Computed values

MgNiO2 (Pmmm, No. 47); DFT (PBEsol); volume: 9.0 Å³ per atom
CaPdGa2Si (Imm2, No. 44); mBEEF; calculated band gap: 0.00 eV
ZrTiBr8 (P2, No. 3); HSE06+D3; volume: 33.0 Å³ per atom
K3Na6As2P (Immm, No. 71); DFT (PBEsol); hole mass (harmonic mean over directions): 0.227 m_e; shear modulus (Hill average): 14.18 GPa; Young's modulus (Hill average): 35.33 GPa; highest zone-centre vibration of the computed cell: 204.6 cm⁻¹; energy of mixing from KNa2P and KNa2As in the Fm-3m structure: 1.083 meV/atom; Poisson's ratio (Hill average): 0.246
Sr3NF3 (P21/m, No. 11); PET-MAD-S 1.6 (machine-learned potential); bulk modulus: 58 GPa
Fe6InSi (P4/mmm, No. 123); r2SCAN meta-GGA (remark: doubtful: it relaxed to a cell whose proportions differ from the given one's by over 8%); net magnetic moment: 1.90 μB per atom
Hf5Zn (P-62m); HSE06 hybrid DFT; lowest optical phonon at the zone centre (negative if imaginary): 56.48 cm⁻¹
Rb2NaIrCl6 (I4/m, No. 87); r2SCAN meta-GGA (remark: without LO-TO splitting); highest zone-center phonon frequency: 338 cm⁻¹